Crystal	Symmetry	System	Method	Remark	Result
bixbyite In2O3	Ia-3	Ga on In's site next to Hf on In's site, charge +1, on the In site with 6 O at 2.18 Å and the In site with 6 O at 2.13 to 2.23 Å, atom: Hf with 6 O at 2.06 to 2.18 Å, part of the defect	PBEsol ΔSCF on r²SCAN geometries	such values missed their lab check, which had only other elements; the frozen core may make Hf's shifts 10 to 20% too large	ΔE_B(Hf 4f) relative to Hf_In (q = +1) -0.02 eV
HfO4Zr	Pc, No. 7	pair made of fluorine incorporated on the oxygen sublattice and tantalum incorporated on the hafnium sublattice, polar orthorhombic phase, Hf and Zr in alternate (001) planes, charge -2, on the O site with 2 Hf at 2.13 to 2.25 Å and 2 Zr at 2.13 to 2.26 Å, atom: Hf with 6 O at 2.05 to 2.21 Å and 1 F at 2.18 Å, 2.2 Å from the defect	PBEsol ΔSCF on r²SCAN geometries	such values missed their lab check, which had only other elements; the frozen core may make Hf's shifts 10 to 20% too large; less sure, as charge may have moved towards the hole	Hf 4f core-level binding energy shift from the defect-free crystal -0.29 eV